Calculated properties

Compound	Symmetry	System	Method	Remark	Result
rhombohedral CuO2	R-3m	-	rev-vdW-DF2	-	mean density of states in a window of roughly ±0.2 eV centred on EF 0.927 states/eV per atom; Fermi velocity averaged over the Fermi surface 2.197 10⁵ m/s
cubic RuPdGa2	Fm-3m	-	GGA-PBEsol	-	mean density of states in a window of roughly ±0.2 eV centred on EF 0.415 states/eV per atom; Fermi velocity averaged over the Fermi surface 5.015 10⁵ m/s; VRH shear modulus G 58.88 GPa; modulus of elasticity (Hill average) 160.6 GPa; elastic modulus C11 245.2 GPa; elastic modulus C12 170.9 GPa
Co4Ni3	Immm	(100) surface, 4.9 Å film	vdW-DF-cx	-	mean density of states in a window of roughly ±0.2 eV centred on EF 1.341 states/eV per atom; spin polarization around the Fermi energy -71.07 %; largest atomic spin magnetic moment 1.841 μB
tetragonal DyNiSb2	P4/nmm	-	MS-PBEl	-	mean density of states in a window of roughly ±0.2 eV centred on EF 1.005 states/eV per atom; spin polarization around the Fermi energy -45.22 %; largest atomic spin magnetic moment 4.539 μB
(101)-oriented tetragonal Hf2IrCo2 surface	P4/mbm	film thickness 9.1 Å	GGA-PBEsol	doubtful	mean density of states in a window of roughly ±0.2 eV centred on EF 0.897 states/eV per atom
TiTa2Nb2	C2/m	(110) surface, 13.0 Å film	GGA-PBEsol	-	mean density of states in a window of roughly ±0.2 eV centred on EF 1.506 states/eV per atom
(101)-oriented tetragonal LaRhGeO surface	P4/nmm	film thickness 11.1 Å	MS0	-	mean density of states in a window of roughly ±0.2 eV centred on EF 0.189 states/eV per atom
(110)-oriented tetragonal Y2CuGa surface	P4/mmm	film thickness 12.1 Å	GGA-PBEsol	-	mean density of states in a window of roughly ±0.2 eV centred on EF 0.807 states/eV per atom
(010)-oriented orthorhombic TiSiGe surface	Fdd2	film thickness 10.8 Å	GGA-PBEsol	-	mean density of states in a window of roughly ±0.2 eV centred on EF 0.681 states/eV per atom
(100)-oriented tetragonal HfTi2Ga2 surface	P4/mbm	film thickness 14.4 Å	HSE06	-	mean density of states in a window of roughly ±0.2 eV centred on EF 0.774 states/eV per atom
RhPt2Zn	-	(100) film, about 8 Å thick ({110} on the underlying tetragonal axes), with Pd for the outermost Pt	GGA-PBEsol	-	mean density of states in a window of roughly ±0.2 eV centred on EF 1.015 states/eV per atom
Y3RhGa3Sn2	-	(10-10) slab, slab thickness of about 12 Å, surface indexed in the ordered cell	optB86b-vdW	-	mean density of states in a window of roughly ±0.2 eV centred on EF 0.525 states/eV per atom
monoclinic TiMoSe4	Cm	2D form, N = 2 layers	vdW-DF3-opt2	-	mean density of states in a window of roughly ±0.2 eV centred on EF 0.601 states/eV per atom
tetragonal Y5Bi4S	I4/m	-	HSEsol	-	mean density of states in a window of roughly ±0.2 eV centred on EF 0.209 states/eV per atom
CaMg4Pd2	P42/mnm	(001) surface, 6.6 Å film	r²SCAN	doubtful	mean density of states in a window of roughly ±0.2 eV centred on EF 0.511 states/eV per atom
YCo2Si2	I4/mmm	(100) surface, 7.7 Å film	MS-B86bl	-	mean density of states in a window of roughly ±0.2 eV centred on EF 0.758 states/eV per atom